Nb3B2 in P4/mbm, no. 127, (310) facet by r²SCAN => E_vac − EF 4.10 eV [observed: Nb3B2 (P4/mbm): work function 3.37 eV (298 K)]
ScNi2 in Fd-3m by linear response in r2SCAN => electron-phonon coupling constant 0.26
YZr2Sn in Cmcm by r²SCAN => a* − b* -7.7
Ni5Fe2Zr2 in C2/m, no. 12, (20-1) facet by r²SCAN => E_vac − EF 3.97 eV
Zr3BN in Cmcm, no. 63 by r²SCAN => bulk modulus K 175 GPa
Ta2Co in I4/mcm by r2SCAN, from the Fermi surface => ⟨ħω_p⟩ 3.60 eV
Zn2Ge2AsP3 in C2 by r2SCAN+rVV10 => net magnetic moment μ 0.00 μB per atom
Ti3CN2 in P-3m1, no. 164, spin-orbit: if heavy by r²SCAN => ρ(300 K) for 8 nm × 8 nm wire (r2SCAN, SOC-corrected where applicable) 26.8 micro-ohm cm
InScTe2 in R-3m, no. 166 by r²SCAN => density ρ 5.59 g/cm3, energy above the convex hull of competing phases 25 meV/atom, cohesive energy (E_coh) 3.74 eV atom⁻¹, density of states at the Fermi energy 0.10 per eV per atom
Al2Co3Fe in P4/mmm, no. 123 by revTPSS => cell volume per atom 11.2 Å³ per atom
lithium metavanadate in R-3, no. 148, temperature: 900, bands: hse06, carriers: electrons, doping: 19 by strained cells' levels (r2SCAN, without spin-orbit coupling) => electron DP constant 1.5 eV
SnCuLi2 in F-43m, no. 216 by r²SCAN => width of the transparency window above the lowest plasmon 0.51 eV, spectral bandwidth of optical hyperbolicity 0.00 eV, C* value in CIELAB colour space 58, lightness L* 67, CIE a* 54, b* value 21
GaY3O6 in Cmc21, no. 36 by r2SCAN with independent particles and HSE06's gap, at 589 nm => birefringence at 589 nm (if below the direct band gap) 0.034, refractive index at 589 nm (for photon energies below the direct gap) 1.93
Tc2Al in I4/mmm, (105) surface by GGA-PBEsol => specific surface energy 3.06 J m-2
La3SbN2 in Pmmn, no. 59 by the Bethe-Salpeter equation for an X-ray absorption spectrum (on r2SCAN's bands) => BSE-calculated cross-section σ at the first peak of the nitrogen K-edge NEXAFS spectrum 2.23 Mb
BaZnO2 in P3121 by PBE0 => static k value 13.7
Ni2Ca5As in I4/mcm, no. 140 by r²SCAN => net magnetic moment μ 0.00 μB per atom
Ba3ZnTa2O9 in P-3m1 by HSE => computed Eg (direct) 5.21 eV, density ρ 7.93 g/cm3, energy above the convex hull of competing phases -32 meV/atom [observed: density 7.92 g/cm³ (1:2 ordered hexagonal perovskite, theoretical density from lattice parameters)]
Sb2OSe2 in C2/m by r2SCAN+rVV10 => κph,a (300 K, r2SCAN BTE) 0.82 W/mK, κL along b at 300 K (r2SCAN, phonon BTE) 4.48 W/mK, r2SCAN BTE lattice thermal conductivity along c at 300 K 1.11 W/mK, MFP below which phonons contribute 50% of κ_lat at 300 K (r²SCAN, BTE) 12.8 nm, isotropic average of the lattice thermal conductivity tensor at 300 K without isotopic disorder (phonon Boltzmann equation, r2SCAN meta-GGA) 2.13 W/mK, four-phonon contribution to the total scattering rate of heat-carrying phonons at 300 K (BTE, r2SCAN) 12.0 %
chalcopyrite AgInS2 in I-42d by HSE => computed band gap Eg 1.47 eV [observed: band gap 1.87 eV (chalcopyrite, 300 K)]
hafnium lead carbide in P63/mmc, no. 194 by Eliashberg theory (on r2SCAN's linear response, with PBEsol's spin-orbit correction) => λ × mean-squared phonon energy from r2SCAN (SOC correction included, if any) 317 meV², ω_log (r2SCAN, with any SOC correction) 15.2 meV
BiAuNa in F-43m, no. 216 by r²SCAN => cell volume per atom 25.7 Å³ per atom
GaZnAgTe3 in Cm, no. 8 by HSE => electron complexity factor (HSE06) 0.9, HSE06 conduction-band effective mass in the light-mass direction 0.09 m_0, HSE06 conduction-band effective mass in the heavy-mass direction 0.14 m_0, smallest HSE06 direct gap between the first and second conduction bands near the band edge 1.3 eV, assured electron complexity factor (HSE06) 0.9, assured electron density-of-states effective mass (HSE06) 0.11 m_0
Nb2ZrZnO8 in P2, no. 3 by r²SCAN => density ρ 5.59 g/cm3, energy above the convex hull of competing phases 17 meV/atom, cohesive energy (E_coh) 6.47 eV atom⁻¹
ScAsO3 in R3m, no. 160 by HSE => heat of formation -2.44 eV atom⁻¹
GeSiTe3 in P-31m by r²SCAN => cell volume per atom 30.3 Å³ per atom
AuBaSi in P-6m2, no. 187, (11-22) facet by r²SCAN => E_vac − EF 3.03 eV
monoclinic Cu2SiS3 by a thermal average over PBEsol's bands (fitted to HSE06's) => n-type conductivity effective mass 0.33 m_0
Mn8Co in I4/mmm by r2SCAN, from the optical spectrum => plasma frequency of the conduction electrons 3.52 eV
Sc2Se2S in C2/m, no. 12 by phonons at Γ and the response to a field (r2SCAN) => static relative permittivity supplied to AMSET 22.5, effective polar optical phonon energy 37 meV
Cu2TmGe2 in I4/mmm, no. 139 by r2SCAN+rVV10 => density ρ 9.11 g/cm3, energy above the convex hull of competing phases -16 meV/atom, density of states at the Fermi energy 0.19 per eV per atom
ScNiIrSi3 in I4/mmm, (110) surface, no spin by r²SCAN => specific surface energy 1.87 J m-2